| formula | theory | remark | result |
|---|---|---|---|
| Ru(CH2)Cp(CO)2 adsorbed on Ru(0001) | optB88-vdW//rev-vdW-DF2 | the same calculation in rev-vdW-DF2 missed its lab check; some starts fell apart, so it may be short-lived | formation energy (against Ru(s), CH4(g), H2O(g) and H2(g)) 7.69 eV |
| CCHCHCHCCC adsorbed on Mo(110) | r²SCAN+rVV10//rev-vdW-DF2 | the same calculation in rev-vdW-DF2 missed its lab check | formation energy (against CH4(g) and H2(g)) 6.67 eV |